Computed values

Within r²SCAN, an O vacancy near the SiO₂/GaN interface, polar faces of GaN (5.8 Å deep in a-SiO₂ on Ga-face GaN (0001), interface 1, 2 Si neighbours) (remark: one site in one model; shallow levels aren't counted) is found to have a lowest-energy charge state with the Fermi level at the GaN valence band edge of 2 e and a stable charge state at the CBM of GaN of 0.00 e.
an N vacancy near the Si₃N₄/GaN interface, polar faces of GaN (3.7 Å deep in a-Si₃N₄ on Ga-face GaN (0001), interface 1, 3 Si neighbours) was studied in HSE (remark: one site in one model; shallow levels aren't counted; the defect moves or rebonds away from this site; includes a wider rearrangement of the stack), where its lowest-energy charge state with the Fermi level at the GaN valence band edge equals 1 e and its stable charge state at the CBM of GaN equals -1 e.
Within HISS, a near-interface H interstitial at coherently strained Al₀.₂₅Ga₀.₇₅N on GaN(0001) (0.1 Å into the Al0.25Ga0.75N from interface 2, the N face, (000-1), of GaN against Al0.25Ga0.75N, bonded to 1 Ga + 1 N at charge +1, bonded to 1 Al + 2 Ga at charge -1) (remark: one site in one model; shallow levels aren't counted) is found to have a lowest-energy charge state with the Fermi level at the GaN valence band edge of 1 e and a stable charge state at the CBM of GaN of -1 e.
Within HSE, a Ga vacancy near the interface of Al2O3 on GaN(0001) (0.8 Å deep in GaN from interface 1, the Ga-polar (0001) face of GaN in contact with Al₂O₃, coordinated by 3 N and 1 O) (remark: one site in one model; shallow levels aren't counted; the defect moves or rebonds away from this site; includes a wider rearrangement of the stack) is found to have a lowest-energy charge state with the Fermi level at the GaN valence band edge of 4 e and a stable charge state at the CBM of GaN of -3 e.